Compound	Space group	System	Functional	Remark	Result
GaAlNAs	R3m, No. 160	-	GGA-PBE	doubtful	Fermi velocity averaged over the Fermi surface 5.767 10⁵ m/s
TiS2 (titanium(IV) sulfide)	P-3m1, No. 164	+3% biaxial (0001) strain at constant perpendicular cell length	LDA	-	Fermi velocity averaged over the Fermi surface 3.114 10⁵ m/s; E(ε) − E(0) 17.59 meV/atom; mean in-plane stress σ_∥ (positive = tensile) 5.238 GPa
half-Heusler NbCoSb	-	ε_biax = +1.6% in the (001) plane	r²SCAN	-	Fermi velocity averaged over the Fermi surface 2.150 10⁵ m/s; E(ε) − E(0) 8.145 meV/atom; mean in-plane stress σ_∥ (positive = tensile) 4.643 GPa
WP (tungsten monophosphide)	Fm-3m, No. 225	at 2.5 gigapascals	GGA-PBEsol	doubtful	Fermi velocity averaged over the Fermi surface 5.277 10⁵ m/s
ordered Ta0.5Nb0.5As0.5P0.5	Imm2, No. 44	-	GGA-PBE	doubtful	Fermi velocity averaged over the Fermi surface 3.143 10⁵ m/s
intermetallic NbRu2Ti	Fm-3m, No. 225	-	PW91	-	Fermi velocity averaged over the Fermi surface 3.226 10⁵ m/s
alpha-Zr	P63/mmc	-	AM05	doubtful	Fermi velocity averaged over the Fermi surface 2.934 10⁵ m/s
B2 PdCu	Pm-3m	at 6 GPa	GGA-PBEsol	-	Fermi velocity averaged over the Fermi surface 3.749 10⁵ m/s; Drude plasma energy ħω_p averaged over directions 6.090 eV; directionally averaged resistivity–mean free path product 8.432 10⁻¹⁶ Ω m²
GePb3	P-4m2, No. 115	at 1 gigapascals	SCAN	doubtful	Fermi velocity averaged over the Fermi surface 6.079 10⁵ m/s
intermetallic CdIn	Pmmn, No. 59	-	GGA-PBEsol	doubtful	Fermi velocity averaged over the Fermi surface 11.20 10⁵ m/s
intermetallic Mg2TlIn	F-43m, No. 216	-	r²SCAN	doubtful	Fermi velocity averaged over the Fermi surface 9.978 10⁵ m/s
bcc gold	-	-	GGA-PBE	-	Fermi velocity averaged over the Fermi surface 13.72 10⁵ m/s; elastic stiffness c11 135.0 GPa; elastic stiffness c12 146.6 GPa; elastic stiffness c44 57.77 GPa
ordered In0.5Ga0.5Te	P4/mmm, No. 123	-	PW91	doubtful	Fermi velocity averaged over the Fermi surface 7.526 10⁵ m/s
B2 TiFe	-	-	LAK	-	Fermi velocity averaged over the Fermi surface 5.199 10⁵ m/s; Drude plasma energy ħω_p averaged over directions 3.156 eV; directionally averaged resistivity–mean free path product 27.89 10⁻¹⁶ Ω m²
delta-tantalum mononitride	-	-	PW91	-	Fermi velocity averaged over the Fermi surface 10.27 10⁵ m/s
B2 ZrRu	-	-	LDA	doubtful	Fermi velocity averaged over the Fermi surface 6.237 10⁵ m/s